Simulation summary

Crystal; System; Theory; ECN of Hf; Average bond length lav of Hf [Å]; ECN of Zr; Average bond length lav of Zr [Å]; ECN of O; Average bond length lav of O [Å]
Pca2₁ Hf₀.₅Zr₀.₅O₂ with an uncompensated oxygen-vacancy concentration of 1.56% of the O sublattice; clamped to the polar phase's (001) plane at +2% biaxial strain, in its own lowest orientation, one quasi-random Hf16Zr16O63 cell; r²SCAN+rVV10; 6.6; 2.141; 6.4; 2.152; 3.4; 2.146